DFT results

When CuNi3O6 in P-1 is calculated with r²SCANh (remark: the magnetic order is undecided), the magnetization M is 0.10 μ_B/atom. When hexagonal Zr$_{2}$Mn$_{3}$Ni in P6$_{3}$/mmc is calculated with r2SCAN meta-GGA, the magnetization M is 1.30 μ_B/atom. We ran r²SCANh on Magnéli phase V$_{5}$O$_{9}$ in P$\bar{1}$ and found that its magnetization M is 0.50 μ_B/atom. We ran r2SCAN meta-GGA on cubic Hf$_{3}$Zn$_{3}$C in Fd$\bar{3}$m and found that its magnetization M is 0.00 μ_B/atom. We ran r2SCAN meta-GGA on orthorhombic Ba$_{2}$YCu$_{2}$CoO$_{7}$ in Ima2 and found that its magnetization M is 0.01 μ_B/atom. When LaSeBr in P21/c is calculated with r²SCAN+rVV10, the magnetization M is 0.00 μ_B/atom. We ran HSE06 hybrid DFT on Suzuki-type Na$_{6}$MgCl$_{8}$ and found that its magnetization M is 0.00 μ_B/atom. When ScGa(BO3)2 in R-3 is calculated with r2SCAN meta-GGA, the magnetization M is 0.00 μ_B/atom.